First-principles data

Calculations on Si substituting for Al at the Σ7 (321)[-111] symmetric tilt grain boundary in CsCl-type NiAl (3.26 solute atoms per nm²) with DFT-r2SCAN yield a min. Si-Ni interatomic distance, d_min of 2.29 Å, a min. Si-Al interatomic distance, d_min of 2.62 Å, a QTAIM (Bader) atomic charge of the Si solute of -0.07 e and a dilation normal to the GB plane relative to the clean GB of -0.03 Å.

Calculations on the MnP-type NiSi (111) twin boundary with Si in place of Ni (2.63 at/nm² of solute) with DFT-r2SCAN yield a min. Si-Ni interatomic distance, d_min of 2.26 Å, a minimum Si–Si separation of 2.48 Å, a QTAIM (Bader) atomic charge of the Si solute of 0.30 e and a dilation normal to the GB plane relative to the clean GB of 0.14 Å.